| Compound | Symmetry | Case | Functional | Remark | Result |
|---|---|---|---|---|---|
| hydroxylated bixbyite Y2O3(111), with 3.1 bridging OH per nm² | - | reaction O-H* + Y(EtCp)3 → O-Y(EtCp)2* + EtCpH (first ligand exchange), 1.94 nm² cell | HSE06-D3(BJ)//r2SCAN+rVV10 | r2SCAN+rVV10 missed its lab check on barriers | transition-state energy (relative to the separated reactants) -1.27 eV; reverse barrier (from the adsorbed products) 0.63 eV |
| MoCl5* + SiH3* -> MoCl4* + SiH3Cl* on Si-terminated Mo5Si3 (110) | - | - | harmonic transition-state theory on optB88-vdW//rev-vdW-DF2 | the same calculation in rev-vdW-DF2 missed its lab check on barriers; a bond is so stretched that an adsorbate may be little more than its pieces; a much lower path may exist; only an estimate, as no saddle converged; further bonds break past the saddle | log10 of the backward rate constant in s⁻¹ (300 °C, per site at unit coverages) -9.9 |
| gold (100) surface, bare before adsorption, with 3.0 × 10¹⁴ S atoms/cm² adsorbed | - | removal of one surface atom as Au(g), surface unit cell of 1.34 nm² | rev-vdW-DF2//r2SCAN+rVV10 | not checked against measurements; an upper bound | removal energy (at the easiest site found, with any ligands taken from the surface) 3.54 eV |
| conversion of aqueous [Zr(H3SiO4)(OH)(H2O)6]²⁺ to [Zr(H3SiO4)(OH)2(H2O)3]⁺ and H⁺ accompanied by loss of 2 H2O molecules | - | ligand, in any protonation state: silicate | r2SCAN-D4/SMD//B3LYP-D4 with 12 explicit outer waters | the same calculation in ωB97M-V/SMD missed its lab check; the method's mean absolute error on like measurements is 2.6 log units | pKa at 25 °C 0.8 |
| the second transition state in the aqueous cleavage of the Si-O bond of Si(OSiH3)(OH)F-OSiH3 (a cluster model of SiO2) by water (helped by NH3) | - | 3 further explicit waters, etchant at 1 mol/L, associative path; at this point: Si-O breaks | ωB97M-V/SMD//B3LYP-D4 | - | Si-O Wiberg bond order (bond to the leaving group) 0.21; intrinsic atomic orbital charge on the central Si 1.94 e; intrinsic atomic orbital charge on the leaving O -1.03 e |
| initially bare 4H-SiC(11-20), after adsorbing 29.8 H per nm² | - | 1.07 nm² cell | r2SCAN+rVV10 | a rebuilt layer, which a real surface needn't reach | mean Bader charge before the modification (lifted surface C bonded to 2 H of the added atoms) -2.74 e; mean Bader charge after the modification (lifted surface C bonded to 2 H of the added atoms) -1.48 e; mean length of the intact back bonds to Si before the modification (lifted surface C bonded to 2 H of the added atoms) 1.772 Å; mean length of the intact back bonds to Si after the modification (lifted surface C bonded to 2 H of the added atoms) 1.870 Å |
| (0001) face of beta-Si3N4 carrying 6.0 OH sites and 6.0 NH sites per nm² | - | band of the bend of NH bonded to two Si (mixed with the antisymmetric Si-N stretch of NH bonded to two Si; 2 modes per cell) at the reacting site after the step O-H* + HfCl4 → O-HfCl3* + HCl, 1.5 nm² supercell | HSE06-D3(BJ) | not checked against measurements; the product may have lower forms | infrared intensity (per cell, field normal to the surface) 25 km/mol |
| interstitial H near the interface of SiO2 on relaxed Si0.75Ge0.25(001) | - | 8.6 Å into the Si0.75Ge0.25 from interface 1, bonded to 2 Si at charge +1, bonded to 1 Si at charge -1, Fermi level at the VBM of Si0.75Ge0.25, against H2 molecules | DFT (r2SCAN) | one site in one model; not checked against measurements | formation energy (charge +1) 1.17 eV; formation energy (charge 0) 1.64 eV |
| amorphous In-Zn mixed oxide with a molar In-to-Zn ratio of 2:1 | - | O atom (bonded to 2 In and 1 Zn; to 2 In and 2 Zn without the defect; 3.45 Å from the defect) at an O vacancy (charge +2; the missing O was bonded to 3 In; nearest metals In at 2.1 Å, In at 2.5 Å, In at 2.8 Å, Zn at 3.0 Å and Zn at 3.3 Å) | DFT (r2SCAN) | such values missed their lab check; a learned potential made the glass; includes a lasting rearrangement of the glass | quadrupole coupling C_Q of ¹⁷O 4.86 MHz; field-gradient asymmetry η 0.30 |
| Si(100)-(2×1), with one F on each dimer atom | - | N atom (bonded to 2 C and Zr, and to Si of the surface) of intact adsorbed ZrCp(NMe2)3, coverage 0.85 per nm² | HSE06 ΔSCF on r2SCAN+rVV10 geometries | its lab check passed, but had no case like this; at best metastable, as a reacted form is lower | core-level N 1s binding energy (from the vacuum level of the adsorbate-free surface, calibrated to one measured line) 405.01 eV |
| amorphous Ga-Zn oxide (Ga:Zn = 1:5) | - | O atom (bonded to 1 Ga and 2 Zn; 2.91 Å from the defect) at an O vacancy holding one H (charge +1; as H on metal; the missing O was bonded to 1 Ga and 3 Zn; nearest metals Ga at 1.8 Å, Zn at 2.0 Å, Zn at 2.5 Å, Zn at 2.7 Å and Ga at 3.2 Å) | DFT (r2SCAN) | such values missed their lab check; a learned potential made the glass | quadrupole coupling C_Q of ¹⁷O 4.03 MHz; field-gradient asymmetry η 0.56 |
| osmium monosilicide | Pm-3m, no. 221 | freestanding [110]-oriented nanowire, 0.79 nm in diameter,, 16 atoms/cell, cell formula Os8Si8 | DFT (r2SCAN) | - | share of the bulk's bonds lost in the ideal cut (bonds of up to 3.05 Å) 34 %; share of undercoordinated atoms in the ideal cut 88 % |
| wurtzite ZnO with Se on 2.08% of the anion sites | - | stress-free, Zn48O47Se cell, lowest unconstrained path found for polarization reversal in 48 formula units | DFT (PBEsol) | not checked against measurements | switching barrier 55.7 meV per formula unit |
| Ge–Si bond cleavage in GeH2(SiH3)-SiH3 (a cluster model of SiGe) by OH⁻ in aqueous solution | - | microsolvated by 4 additional H2O, c(etchant) = 1 mol/L, direct path without an adduct | LC-ωPBE-D3(BJ)/SMD//B3LYP-D4 | this method missed its lab check; no saddle was found, so a constrained structure stands in for it | Gibbs energy of the first transition state relative to the separated reactants (Ge-O forms, Ge-Si breaks and H transfer, 25 °C) 131.1 kJ/mol |
| amorphous In-Ga-Zn-O (In:Ga:Zn = 10:1:1) | - | O atom (bonded to 5 In at 2.17 to 2.56 Å), pristine, quenched model 5 | DFT (r2SCAN) | such values missed their lab check; a learned potential made the glass | quadrupole coupling C_Q of ¹⁷O 2.71 MHz; field-gradient asymmetry η 0.55 |
| hydroxylated m-HfO2(001) with 7.6 bridging OH per nm² | - | reaction O-H* + O-AlMe2* → (O)2AlMe* + CH4 (later ligand exchange; following O-H* + AlMe3 → O-AlMe2* + CH4; the grafted Al is bonded to two O and one OH of the surface), 1.06 nm² surface cell | r2SCAN+rVV10 | this method missed its lab check on barriers | activation barrier 0.67 eV |
| zinc-blende gallium monoarsenide | - | oxygen at the arsenic position adjacent to tellurium at the arsenic position (O(As)–Te(As)), charge +1, spin 1/2, about C1 symmetry, nucleus: Ga with 3 As at 2.46 Å, with the most spin | PBEsol on HSE06 geometries | this charge is never the stable one | net spin on the atom (in its Voronoi cell) 0.283 electrons |
| amorphous In-Zn mixed oxide with a molar In-to-Zn ratio of 5:1 | - | O atom (bonded to 3 In and 1 Zn; to 2 In and 1 Zn without the defect; 2.69 Å from the defect) at an O vacancy (charge +2; the missing O was bonded to 2 In and 1 Zn; nearest metals Zn at 2.3 Å, In at 2.5 Å, In at 2.9 Å, Zn at 3.2 Å and In at 3.2 Å) | DFT (r2SCAN) | not checked against measurements; a learned potential made the glass; without the cell's charged background, about 0.2 eV higher per unit of positive charge; with the core hole its sign may differ | initial-state O 1s binding-energy shift (relative to its element's mean in the defect-free film) 0.23 eV; initial-state O 1s binding-energy shift (relative to the same atom without the defect) 0.41 eV |
| Si–H cleavage reaction of SiF3-H with NH2O⁻ in water | - | 3 additional explicit water molecules, 1 M etchant, associative mechanism | ωB97M-V/SMD//B3LYP-D4 | this method missed its lab check; no saddle was found, so a constrained structure stands in for it | electronic energy of the first transition state relative to the separated reactants (Si-O forms) -2.9 kJ/mol |
| amorphous In-Ga mixed oxide with a molar In-to-Ga ratio of 2:1 | - | O atom (neighbours In at 2.14 Å (which has 6 O), In at 2.16 Å (5 O), In at 2.17 Å (6 O), In at 2.27 Å (5 O); 2.53 Å from the defect) at an O vacancy holding two H (charge 0; as two H on metals; the missing O was bonded to 1 In and 2 Ga; nearest metals Ga at 2.0 Å, Ga at 2.1 Å, In at 2.4 Å, In at 2.9 Å and Ga at 3.6 Å) | DFT (r2SCAN) | such values missed their lab check; a learned potential made the glass | quadrupole coupling C_Q of ¹⁷O 2.51 MHz; field-gradient asymmetry η 0.46 |
| aqueous [Pd(C2H7NO)2]²⁺ | - | square planar, singlet, ligand bound by 2 alcohol OH and 2 amine N, protonated at coordinated alcohol O ×2; ligand, in any protonation state: ethanolamine | ωB97M-V/SMD//B3LYP-D4 with no outer waters | - | intrinsic atomic orbital charge on Pd 0.91 e; mean intrinsic atomic orbital charge per ethanolamine ligand 0.54 e; intrinsic atomic orbital charge on the most positive H 0.443 e |
| a shorted capacitor of polar (Pca21) Hf0.5Zr0.5O2 (001) between O-ended RuO2(100) electrodes | - | 8 cation planes thick, ordered alloy, rutile RuO2 strained to fit the film, abrupt single-domain model, polarization counted from cubic fluorite, with 1/2 N added for each outermost cation at its top interface, at the bottom electrode | spin-polarized r2SCAN+rVV10 on geometries relaxed without spin | the same calculation in r2SCAN+rVV10 missed its lab check; sensitive to spin; includes any change in the interface's bonding | change in the electron barrier on polarization switching (pointing away from the electrode minus toward it) 1.82 eV |
| hydrogenation of hfac* by HCOOH* to hfacH* and HCOO* on Rh(100) | - | Hhfac: hexafluoroacetylacetone (enol), hfac: hexafluoroacetylacetonate | harmonic transition-state theory on RPBE//rev-vdW-DF2 | - | log10 of the backward rate constant in s⁻¹ (300 °C, per site at unit coverages) 8.4 |
| GaAlAs2 in the P-4m2 structure with 6.25% substitution of Ga by Cd (6.8×10²⁰ cm⁻³) | - | long-range-ordered alloy, regularly spaced neutral dopants, constrained to the pristine r2SCAN cell, no SO coupling | LAK on r2SCAN geometries | not checked against measurements | Fermi level below the valence band edge (undoped host with as many holes in rigid bands) 0.185 eV; density of states at the Fermi level (undoped host with as many holes in rigid bands) 5.9e+21 per eV per cm³ |